We ran DFT (r2SCAN) on the (010) face of gadolinium tungsten oxide Gd₂WO₆ in P2₁2₁2₁, #19 (terminated by Gd over O) and found that its sphere-integrated magnetic moment of the topmost gadolinium atoms is 6.80 Bohr magnetons.
We ran DFT (r2SCAN) on the (101̄1) alpha-GaAsO₄ surface (terminated by half a layer of Ga over GaO, from the bulk band edges) and found that its EA is 5.12 eV.